First-principles data

ordered Ga₀.₅In₀.₅CuO₂ in P-3m1 by r2SCAN+D3(BJ) => bulk modulus 156 GPa
GeSi₂O₆ in C222, [100] axis strained uniaxially by +1% by r²SCAN => mean electron mass 0.53 m_e